- Y3Rh3Ga in Cmcm: r2SCAN meta-GGA n(Ga 4p) per atom summed over filled states 2.1, Ga 4p-band center vs. E$_F$ (occupied states) -3.16 eV
- orthorhombic magnesium iron boride MgFe$_3$B$_4$ in Cmcm: r2SCAN meta-GGA n(Fe 3d) per atom summed over filled states 6.9, Fe 3d-band center vs. E$_F$ (occupied states) -2.45 eV, n(B 2p) per atom summed over filled states 2.6, B 2p-band center vs. E$_F$ (occupied states) -4.68 eV